Calculated properties

- Zn2Cd3S2Te3 in Imm2: HISS me* 0.14 m0
- Ag2BeSiTe3Se in P1: HLE17 (remark: doubtful) me* 0.20 m0
- intermetallic SrCa8Bi6 in R-3: HISS+SOC me* 0.11 m0
- Sn2ZrS4Se2 in C2/m, nanosheet, 2 layers: rVV10 me* 0.77 m0
- Pb2CN2BrCl in Cm: PBEsol me* 0.66 m0
- Mg8SiGe3O16 in Pm: PBEsol me* 0.39 m0
- cesium potassium cadmium arsenide (Cs2K2CdAs2) in R-3m: mBEEF me* 0.32 m0
- Cr2AsPS8 in Cm: PBEsol+U+SOC (remark: doubtful) me* 0.60 m0
- AlFrPo2 in C2/c: PBEsol me* 0.14 m0
- Ca2NF in Fd-3m: r2SCAN+D3(BJ) me* 0.50 m0
- Y2Ge3N4O3 in P-42_1m: PBEsol me* 0.47 m0
- ThNAt in P4/nmm, sheet, 3 layers: MS0 me* 0.54 m0